Ga2GeSe (I-42d, tetragonal)
functional: HSE06 hybrid DFT
average electron effective mass: 0.06 mₑ

CaZnPH (P63mc, hexagonal)
functional: DFT (PBEsol)
average electron effective mass: 0.39 mₑ